lanthanum yttrium aluminum oxide (LaYAl2O6) (#155) by DFT-PBE -> lattice constant a 5.362 Å, lattice constant c 13.00 Å, density 5.813 g/cm³, mean distance to the nearest neighbour 2.003 Å, shortest distance from La to its first shell of neighbours 2.415 Å, longest distance from La to its first shell of neighbours 2.415 Å
ordered In0.5Ga0.5N (#123), pressurized to 20 GPa by DFT-PBEsol -> lattice constant a 3.077 Å, lattice constant c 4.344 Å, density 8.584 g/cm³, mean distance to the nearest neighbour 2.172 Å, shortest distance from N to its first shell of neighbours 2.172 Å, longest distance from N to its first shell of neighbours 2.175 Å
Ca2 O8 Si2 V1 (#100) by PBE+U -> lattice constant a 8.374 Å, lattice constant c 4.995 Å
scandium indium aluminum nitride (ScInAlN3) (#156), +1% isotropic strain within the (0001) plane by DFT-PBEsol -> lattice constant a 3.153 Å, lattice constant c 7.577 Å, density 5.823 g/cm³, mean distance to the nearest neighbour 2.183 Å, shortest distance from N to its first shell of neighbours 2.121 Å, longest distance from N to its first shell of neighbours 2.319 Å
Br3 K4 P3 (#8) by DFT-PBE (remark: doubtful) -> lattice constant a 11.63 Å
Bi1 Na1 Se1 Te1 (#156), P3m1-ordered, unlike-pair fraction 33% by DFT-PBE -> lattice constant a 5.173 Å, lattice constant c 13.40 Å, density 4.691 g/cm³, mean distance to the nearest neighbour 2.871 Å
intermetallic TiCoPtAl (#47), -1.6% isotropic strain within the (001) plane by DFT-PBE -> lattice constant a 3.315 Å, lattice constant b 3.967 Å, lattice constant c 4.224 Å, density 9.830 g/cm³, mean distance to the nearest neighbour 2.585 Å, shortest distance from Ti to its first shell of neighbours 2.585 Å
lanthanum nickel carbide (LaNi12C6) (#166) by DFT-PBE -> lattice constant a 9.386 Å, lattice constant c 7.477 Å
Bi1 Sb3 Se1 Te5 (#8), -1% isotropic strain within the (001) plane by r2SCAN+D3(BJ) -> lattice constant a 7.312 Å, lattice constant b 4.222 Å, lattice constant c 20.86 Å, density 6.705 g/cm³, mean distance to the nearest neighbour 3.011 Å, shortest distance from Te to its first shell of neighbours 2.980 Å
ordered Mg0.5Zn0.5O (#156), pressurized to 8 GPa by DFT-PBEsol -> lattice constant a 3.223 Å, lattice constant c 4.992 Å, density 4.500 g/cm³, mean distance to the nearest neighbour 1.938 Å, shortest distance from Zn to its first shell of neighbours 1.947 Å, longest distance from Zn to its first shell of neighbours 1.955 Å
ordered Hf0.5Zr0.25Ti0.25S2 (#10) by PBE+D3(BJ) -> lattice constant a 6.161 Å, lattice constant b 3.560 Å, lattice constant c 11.37 Å, density 5.012 g/cm³, mean distance to the nearest neighbour 2.498 Å, β of the conventional cell 90.05 °
titanium cobalt silicide (TiCoSi) (#189), +0.5% isotropic strain within the (0001) plane by DFT-PBE -> lattice constant a 6.054 Å, lattice constant c 3.697 Å, density 5.727 g/cm³, mean distance to the nearest neighbour 2.421 Å, shortest distance from Si to its first shell of neighbours 2.340 Å, longest distance from Si to its first shell of neighbours 2.619 Å